First-principles data

Al$_{4}$AsSb$_{3}$ (space group No. 215), Sr$_{\mathrm{Al}}$ center, ordered alloy by DD-RSH-CAM → shortest Sr–As bond length, q = 0 2.87 Å, off-center displacement of Sr (charge state 0) 0.83 Å, shortest Sr–As bond length, q = -1 2.91 Å, off-center displacement of Sr (charge state -1) 0.69 Å